First-principles data

Q: What does HSE06 give for Nb on Hf's site in HfO2 (space group P42/nmc) (remark: less sure for a partly filled d or f shell; the host's gap may be too narrow; this method missed its lab check)?
A: The donor level (+1/0) above E_v is 4.05 eV, the donor level (+1/0) below E_c is 2.26 eV, the acceptor level (0/−1) above E_v is 4.53 eV and the acceptor level (0/−1) below E_c is 1.78 eV.